DFT results

According to PBE+D3(BJ), orthorhombic ordered Al2Sn0.5Si0.5O5 (Amm2, no. 38) (remark: doubtful: it includes the strain energy of another functional's geometry) has a formation energy per atom of -2.6 eV atom⁻¹.

According to MACE-MPA-0 (machine-learned potential), monoclinic Nb1 Si2 Zr1 (Pm, no. 6) has a formation energy per atom of -0.8 eV atom⁻¹.

According to r2SCAN+rVV10, MoSeTe (P63mc) has a formation energy per atom of -0.5 eV atom⁻¹.

According to r2SCAN, Sr3Ti2HfO9 (P4/mmm) (remark: doubtful: it includes the strain energy of another functional's geometry) has a formation energy per atom of -3.5 eV atom⁻¹.

According to r2SCAN, orthorhombic caesium lead chloride (CsPbCl3) (Amm2, no. 38) (remark: doubtful: it includes the strain energy of another functional's geometry) has a formation energy per atom of -1.8 eV atom⁻¹.

According to r2SCAN, a sheet of SnTe5 (remark: doubtful: it includes the strain energy of another functional's geometry) has a formation energy per atom of 0.1 eV atom⁻¹.

According to LDA, rhombohedral ordered ZnS0.2Te0.8 (R3m, no. 160) has a formation energy per atom of -0.3 eV atom⁻¹.

At the MACE-MPA-0 (machine-learned potential) level, trigonal C1 Si1 Sn1 Ta1 (P3m1, no. 156) shows a formation energy per atom of 0.5 eV atom⁻¹.

According to SevenNet-0 (machine-learned potential), tetragonal monostrontium ruthenate (SrRuO3) (I4/mcm, no. 140) has a formation energy per atom of -1.8 eV atom⁻¹.

At the PBEsol level, hexagonal Cd1 Ge1 In2 O6 (P-6m2, no. 187) shows a formation energy per atom of -1.4 eV atom⁻¹.

According to LDA, rhombohedral ordered GaP0.8As0.2 (R3m, no. 160) has a formation energy per atom of -0.4 eV atom⁻¹.

At the PBE level, Y6ScInN8 (P2/m) (remark: doubtful: it includes the strain energy of another functional's geometry) shows a formation energy per atom of -1.5 eV atom⁻¹.

At the MACE-MPA-0 (machine-learned potential) level, Sr2AlNbO6 (P4/mmm) shows a formation energy per atom of -3.1 eV atom⁻¹.

According to revPBE+SOC, monoclinic Mo3 N4 Nb1 (C2/m, no. 12) (remark: doubtful: it includes the strain energy of another functional's geometry) has a formation energy per atom of -0.4 eV atom⁻¹.

At the r2SCAN level, trigonal Ag1 Cl2 Na1 (P3m1, no. 156) shows a formation energy per atom of -1.4 eV atom⁻¹.

According to rev-vdW-DF2, orthorhombic B7 In1 N8 (Cmm2, no. 35) has a formation energy per atom of -0.8 eV atom⁻¹.

According to PET-OMat-S (machine-learned potential), rhombohedral Co3 Sn2 (R-3m, no. 166) has a formation energy per atom of 0.0 eV atom⁻¹. Experimentally, Co3 Sn2 (NiAs type, P63/mmc) has a formation enthalpy of -56.4 kJ/mol (298 K).

At the PET-OMat-S (machine-learned potential) level, monoclinic Cd1 Mn1 Se1 Te1 (Cm, no. 8) shows a formation energy per atom of -0.4 eV atom⁻¹.

According to PBE+D3(BJ), monoclinic ordered W0.5Mo0.5SSe (Cm, no. 8) has a formation energy per atom of -0.8 eV atom⁻¹.

At the WC level, orthorhombic Co1 Fe1 Mn1 Ni9 (Amm2, no. 38) (remark: doubtful: it includes the strain energy of another functional's geometry) shows a formation energy per atom of -0.1 eV atom⁻¹.

At the PBEsol level, monoclinic Ge1 Mg2 O2 Se2 (Cm, no. 8) shows a formation energy per atom of -1.5 eV atom⁻¹.

According to PET-OMat-S (machine-learned potential), tetragonal Co2 Ru1 Si3 (P4/mmm, no. 123) has a formation energy per atom of -0.5 eV atom⁻¹.

At the optB88-vdW level, CaLa2Hf (P-3m1) shows a formation energy per atom of 0.2 eV atom⁻¹.

According to PET-OMAD-S (machine-learned potential), cubic rubidium tin triiodide (RbSnI3) (Pm-3m, no. 221) has a formation energy per atom of -1.0 eV atom⁻¹.